DFT results

Formula, Space group, System, Method, Remark, Isotropic ²⁹Si hyperfine coupling a [MHz], Axial ²⁹Si hyperfine coupling b (A∥ = a + 2b) [MHz]
c-silicon, -, "vacancy-tellurium pair (VSi–TeSi), charge -1, spin 1/2, about Cs symmetry, nucleus: Si with 4 Si at 2.36 to 2.39 Å, 4.05 Å from the atom with the most spin, mean of 2 alike", DFT-HSE06, the isotropic part lacks core polarization, -25.8, -3.99
4H-silicon carbide, P63mc, "vacancy-phosphorus pair (VC–PC), 4H polytype, charge +2, spin 1/2, on the quasi-cubic site of C and the quasi-cubic site of C, about C1 symmetry, nucleus: Si with 3 C at 1.87 to 1.91 Å and 1 Si at 2.63 Å, 3.31 Å from the atom with the most spin", DD-PBE0 on HSE06 geometries, the isotropic part lacks core polarization, -27.5, -8.44
beta-silicon nitride, P63/m, "phosphorus-carbon pair (PSi–CN), charge -1, spin 1/2, on the N site with 3 Si at a mean 1.74 Å, about Cs symmetry, nucleus: Si with 4 N at 1.71 to 1.74 Å, 5.87 Å from the atom with the most spin, mean of 2 alike", DFT-HSE06, this charge is never the stable one; the isotropic part lacks core polarization, -15.9, -0.86
alpha-quartz silica, P3221, "vacancy-vacancy pair (VO–VO), charge -1, spin 1/2, about C2 symmetry, nucleus: Si with 3 O at 1.66 to 1.68 Å and 1 Si at 2.53 Å, 2.53 Å from the atom with the most spin, mean of 2 alike", PBEsol on HSE06 geometries, the isotropic part lacks core polarization, -483, -16.2